Simulation summary

LAK run on WMoO6 (Pm, #6), 2D sheet, 2L finished: calculated E_g = 1.05 eV
HSE run on PdZrAs2(100) surface (P4/nmm, #129), film thickness 13.5 Å finished: calculated E_g = 0.00 eV
r²SCAN+SOC run on Sr2Pd(101) surface (I4/mcm, #140), film thickness 7.6 Å finished: calculated E_g = 0.00 eV
HSE run on WRh2Cu(100) surface (I4/mmm, #139), film thickness 9.6 Å finished: calculated E_g = 0.00 eV